Computed values

Compound & Space group & System & Functional & Remark & Result \\
\hline
Ca$_3$LaPd$_4$ & P4/mmm & substitutional yttrium on the calcium site (Y$_{\mathrm{Ca}}$) (next to 6 Ca and 8 Pd), 1 in every 12 substituted & r²SCAN & - & electronic density of states near the Fermi level (within about 0.4 eV) 0.378 states/eV per atom \\
VRuCoSi$_3$ & R3m & neutral interstitial hydrogen atom (H$_{\mathrm{i}}$), cell size N$_{atoms}$ = 24 & HSE & - & electronic density of states near the Fermi level (within about 0.4 eV) 0.349 states/eV per atom \\
CuZnAs & F$\bar{4}$3m & substitutional gallium on the zinc site (Ga$_{\mathrm{Zn}}$), 1 in every 8 substituted & LDA & - & electronic density of states near the Fermi level (within about 0.4 eV) 0.260 states/eV per atom \\
Ta$_3$MoVSe$_{10}$ & R3m & - & LDA & - & electronic density of states near the Fermi level (within about 0.4 eV) 0.539 states/eV per atom; spin polarisation in the vicinity of the Fermi level -2.97 %; largest single-site spin moment (m$_{max}$) 0.821 μB \\
Cr$_6$AlGe & Pm$\bar{3}$ & - & N12 & - & electronic density of states near the Fermi level (within about 0.4 eV) 0.745 states/eV per atom \\
Ti$_6$N$_5$ & C2/m & neutral nitrogen vacancy (V$_{\mathrm{N}}$) (site 2 of 3), cell size N$_{atoms}$ = 33 & GGA-PBEsol & - & electronic density of states near the Fermi level (within about 0.4 eV) 0.450 states/eV per atom \\
MoN & P63/mmc & Lu substituting for Mo (site 1 of 2), 25% Lu & HSE & doubtful: the average over energy may be far from the value at the Fermi level itself, and can even change the other way & electronic density of states near the Fermi level (within about 0.4 eV) 0.287 states/eV per atom \\
VRh$_3$ & Pm$\bar{3}$m & substitutional titanium on the vanadium site (Ti$_{\mathrm{V}}$), 1 in every 8 substituted & r²SCAN & - & electronic density of states near the Fermi level (within about 0.4 eV) 0.668 states/eV per atom \\
La$_2$Rh$_4$GaAs$_3$ & C222 & - & HSE & - & electronic density of states near the Fermi level (within about 0.4 eV) 0.459 states/eV per atom \\
TiMoAuAl & Pmmm & substitutional hafnium on the titanium site (Hf$_{\mathrm{Ti}}$), 1 in every 8 substituted & r2SCAN+SOC & - & electronic density of states near the Fermi level (within about 0.4 eV) 0.595 states/eV per atom \\
BaRhIrSn$_2$ & P4/nmm & neutral tin-on-rhodium antisite (Sn$_{\mathrm{Rh}}$), cell size N$_{atoms}$ = 30 & HSE & - & electronic density of states near the Fermi level (within about 0.4 eV) 0.499 states/eV per atom \\
Nb$_2$RhAl$_3$ & P6$_3$/mmc & neutral niobium-on-aluminum antisite (Nb$_{\mathrm{Al}}$), cell size N$_{atoms}$ = 36 & r2SCAN+D3(BJ)-ATM & - & electronic density of states near the Fermi level (within about 0.4 eV) 0.540 states/eV per atom \\
Sr$_2$Pt$_4$CuAl$_3$ & P$\bar{4}$m2 & substitutional nickel on the copper site (Ni$_{\mathrm{Cu}}$), 1 in every 4 substituted & r²SCAN & - & electronic density of states near the Fermi level (within about 0.4 eV) 0.462 states/eV per atom \\
Sc$_2$Mn$_3$ZnCd$_3$ & Cm & - & HISS & - & electronic density of states near the Fermi level (within about 0.4 eV) 0.410 states/eV per atom \\
MoRuCoSi$_3$ & R3m & - & HSE & - & electronic density of states near the Fermi level (within about 0.4 eV) 0.256 states/eV per atom \\
Y2PdGa7 & P-4m2 & - & optB88-vdW & - & electronic density of states near the Fermi level (within about 0.4 eV) 0.324 states/eV per atom \\
TiAlN & I$\bar{4}$m2 & - & r²SCAN & - & electronic density of states near the Fermi level (within about 0.4 eV) 0.541 states/eV per atom \\
Zr$_2$IrCo & R$\bar{3}$m & neutral iridium vacancy (V$_{\mathrm{Ir}}$), cell size N$_{atoms}$ = 32 & r2SCAN+rVV10 & - & electronic density of states near the Fermi level (within about 0.4 eV) 0.544 states/eV per atom; total spin magnetic moment of the cell 0.000 μB; largest single-site spin moment (m$_{max}$) 1.714 μB \\
Ta$_2$AlC & R3m & - & r2SCAN+SOC & - & electronic density of states near the Fermi level (within about 0.4 eV) 0.292 states/eV per atom \\
Ir2RhGa6 & P-3m1 & neutral Ir vacancy, 36-atom cell & HSE & - & electronic density of states near the Fermi level (within about 0.4 eV) 0.357 states/eV per atom \\
SrPtZn & Pnma & substitutional gallium on the platinum site (Ga$_{\mathrm{Pt}}$), 1 in every 8 substituted & HSE & - & electronic density of states near the Fermi level (within about 0.4 eV) 0.375 states/eV per atom \\
Ba$_5$Rh$_2$Au & Fmmm & - & vdW-DF3-opt2 & - & electronic density of states near the Fermi level (within about 0.4 eV) 0.668 states/eV per atom \\
La$_2$Rh$_4$Ge$_3$Si & P$\bar{4}$m2 & substitutional gold on the rhodium site (Au$_{\mathrm{Rh}}$) (site 1 of 3), 1 in every 16 substituted & r2SCAN+D3(BJ)-ATM & - & electronic density of states near the Fermi level (within about 0.4 eV) 0.591 states/eV per atom \\
HfTiIr4Zn2 & I-4m2 & - & AM05 & - & electronic density of states near the Fermi level (within about 0.4 eV) 0.412 states/eV per atom \\
YRuPdSi$_2$ & I$\bar{4}$m2 & substitutional gallium on the silicon site (Ga$_{\mathrm{Si}}$), 1 in every 10 substituted & GGA-PBEsol & - & electronic density of states near the Fermi level (within about 0.4 eV) 0.442 states/eV per atom \\
CaPtPdIn & F$\bar{4}$3m & substitutional hafnium on the calcium site (Hf$_{\mathrm{Ca}}$), 1 in every 8 substituted & GGA-PBEsol & - & electronic density of states near the Fermi level (within about 0.4 eV) 0.463 states/eV per atom \\
CaPtN & P4$_2$/mmc & neutral calcium vacancy (V$_{\mathrm{Ca}}$), cell size N$_{atoms}$ = 24 & rSCAN & doubtful & electronic density of states near the Fermi level (within about 0.4 eV) 0.308 states/eV per atom \\
Ti$_6$ZnAl & Pm$\bar{3}$ & - & AM05 & - & electronic density of states near the Fermi level (within about 0.4 eV) 1.246 states/eV per atom \\
LaPdGaN & P4/nmm & neutral gallium vacancy (V$_{\mathrm{Ga}}$), cell size N$_{atoms}$ = 32 & r2SCAN+D3(BJ)-ATM & - & electronic density of states near the Fermi level (within about 0.4 eV) 0.300 states/eV per atom \\
LaAu$_2$GaSi & P4/nmm & neutral silicon vacancy (V$_{\mathrm{Si}}$), cell size N$_{atoms}$ = 40 & GGA-PBEsol & - & electronic density of states near the Fermi level (within about 0.4 eV) 0.423 states/eV per atom \\
MgHfPt$_{14}$ & P4/mmm & neutral platinum vacancy (V$_{\mathrm{Pt}}$) (site 5 of 5), cell size N$_{atoms}$ = 32 & BLYP & - & electronic density of states near the Fermi level (within about 0.4 eV) 1.033 states/eV per atom \\
Fe$_2$RhAu & P4/mmm & neutral gold vacancy (V$_{\mathrm{Au}}$), cell size N$_{atoms}$ = 32 & GGA-PBEsol & - & electronic density of states near the Fermi level (within about 0.4 eV) 0.909 states/eV per atom; spin polarisation in the vicinity of the Fermi level -33.75 %; total spin magnetic moment of the cell 52.94 μB; largest single-site spin moment (m$_{max}$) 2.941 μB \\